Simulation summary

r²SCAN+rVV10 gives a freestanding MgO thin film with (210) surfaces and 16 cation layers derived from the Fm-3m rocksalt structure ((2×1) surface cell of 39 Å², 4 H₂O adsorbed per side) (remark: not checked against measurements) an energy relative to the bulk rock salt (Fm-3m) phase and free H2O at 0 K of -94.2 meV per cation.